Simulation summary

Task: estimate the HSE06 on r2SCAN geometries result for an Sr atom dissolved interstitially in amorphous Al₂O₃ (charge +2, Fermi level at the gap centre, ⟨lowest-energy site⟩ averaged over the simulation cells) (remark: not checked against measurements; a learned potential made the glass).
Answer: formation energy with μ_Sr set to the energy of an isolated Sr atom -4.75 eV

Q: What does r2SCAN+rVV10 give for one Cl2 molecule in amorphous SiO2 (at one cell's lowest site, centred 3.43 Å from the nearest atom of the undisturbed glass, closest contact Cl to O 2.90 Å) (remark: not checked against measurements; a learned potential made the glass)?
A: The dissolution energy (referenced to the free gas, negative if favorable) is -0.63 eV and the change in zero-point energy on dissolution is 0.02 eV.

Task: estimate the HSE06 on r2SCAN geometries result for an interstitial Ga impurity in hydrogenated silicon nitride dielectric (amorphous SiN:H, [H] = 20 at.%) (charge +3, Fermi level at the gap centre, ⟨lowest-energy site⟩ averaged over the simulation cells) (remark: not checked against measurements; the glass is a bond-switching model; the glass settled further in some cells; the guest binds to a flaw of the glass in some cells).
Answer: formation energy with μ_Ga set to the energy of an isolated Ga atom 1.70 eV

Q: What does r2SCAN+rVV10 on rescaled r2SCAN geometries give for interstitial Cl in cubic palladium (space group Fm3̄m, No. 225) (minimum-energy position, CN = 6 (Cl–Pd), via dissociation of HCl into dissolved Cl and free H₂) (remark: not checked against measurements; run without spin, though r2SCAN would give the crystal moments)?
A: The heat of solution without zero-point correction is 3.99 eV and the energy of dissolution (r2SCAN ZPVE included) is 4.00 eV.

Task: estimate the r²SCAN result for a single Ag atom inserted into the a-Si:H network at 10 at.% H (charge +1, Fermi level at the gap centre, ⟨lowest-energy site⟩ averaged over the simulation cells) (remark: not checked against measurements; a learned potential made the glass; the glass settled further in some cells).
Answer: solution energy with respect to elemental bulk Ag 0.41 eV and formation energy with μ_Ag set to the energy of an isolated Ag atom -2.46 eV

Q: What does PBE0-D3(BJ) on r2SCAN+rVV10 geometries give for one H2O molecule in amorphous Al3O3N (at one cell's lowest site, centred 2.11 Å from the nearest atom of the undisturbed glass, closest contact H to O 1.58 Å) (remark: not checked against measurements; a learned potential made the glass; for the intact gas, which may also react with the glass)?
A: The dissolution energy (referenced to the free gas, negative if favorable) is -0.20 eV.

Q: What does PBEsol on r2SCAN geometries give for Cu on the Nb site in cubic niobium carbide (space group Fm3̄m, No. 225) (remark: not checked against measurements; the ideal crystal is unstable in this method)?
A: The defect formation energy of dissolved Cu, chemical potentials fixed by bulk Cu and bulk Nb is 4.65 eV.

Task: estimate the r²SCAN result for Hf on the Ti site in orthorhombic titanium disilicide (space group Fddd, No. 70) (remark: not checked against measurements).
Answer: defect formation energy of dissolved Hf, chemical potentials fixed by bulk Hf and bulk Ti 0.37 eV

Q: What does r2SCAN on r2SCAN+rVV10 geometries give for one Ne atom in sp²-hybridized amorphous BN (energetically preferred site in one glass model, centered 2.9 Å from the nearest atom of the unperturbed network, closest approach Ne–B at 2.93 Å) (remark: not checked against measurements; the glass is a bond-switching model; bonds of the glass change; counted from a lower form of the glass)?
A: The dissolution energy (referenced to the free gas, negative if favorable) is -0.05 eV.

Task: estimate the r2SCAN+rVV10 on r2SCAN geometries result for an added molybdenum atom in amorphous SiOₓ at x = 1.5 (charge +2, Fermi level at the gap centre, ⟨lowest-energy site⟩ averaged over the simulation cells) (remark: not checked against measurements; the glass is a bond-switching model; the glass settled further in some cells).
Answer: solution energy with respect to elemental bulk Mo 6.03 eV and formation energy with μ_Mo set to the energy of an isolated Mo atom 0.05 eV

Task: estimate the optB86b-vdW on r2SCAN geometries result for interstitial W in cubic hafnium nitride (space group Fm3̄m, No. 225) (remark: not checked against measurements).
Answer: W defect formation energy (reference: elemental bulk W) 11.42 eV

Task: estimate the r2SCAN+rVV10 result for one He atom in Al₂SiO₅ in non-crystalline form (energetically preferred site in one glass model, centered 2.96 Å from the nearest atom of the unperturbed network, closest approach He–O at 2.97 Å) (remark: not checked against measurements; a learned potential made the glass).
Answer: dissolution energy (referenced to the free gas, negative if favorable) -0.04 eV and change in zero-point energy on dissolution 0.02 eV

Q: What does r2SCAN+rVV10 on rescaled r2SCAN geometries give for one O atom captured by the Si monovacancy in orthorhombic titanium monosilicide (space group Pnma, No. 62) (relative to the defect-free crystal, O adjacent to 5 Ti, H₂O as O source and H₂ as by-product, pure Si as reservoir for the removed Si) (remark: not checked against measurements)?
A: The heat of solution without zero-point correction is 0.73 eV and the energy of dissolution (r2SCAN ZPVE included) is 0.50 eV.

Q: What does DD-PBE0 on r2SCAN geometries give for an K atom dissolved interstitially in amorphous Al₃O₃N (charge +1, Fermi level at the gap centre, ⟨lowest-energy site⟩ averaged over the simulation cells) (remark: not checked against measurements; a learned potential made the glass; the glass settled further in some cells)?
A: The formation energy with μ_K set to the energy of an isolated K atom is -1.02 eV.

Task: estimate the DD-PBE0 on r2SCAN geometries result for an Cu atom dissolved interstitially in amorphous HfAl₂O₅ (charge +2, Fermi level at the gap centre, ⟨lowest-energy site⟩ averaged over the simulation cells) (remark: not checked against measurements; a learned potential made the glass; the glass settled further in some cells).
Answer: formation energy with μ_Cu set to the energy of an isolated Cu atom -2.06 eV

Task: estimate the RPBE on rescaled r2SCAN geometries result for interstitial H in orthorhombic rhodium silicide (space group Pnma, No. 62) (preferred site, H chemical potential from H₂(g)) (remark: not checked against measurements).
Answer: heat of solution without zero-point correction 0.79 eV and energy of dissolution (r2SCAN ZPVE included) 0.81 eV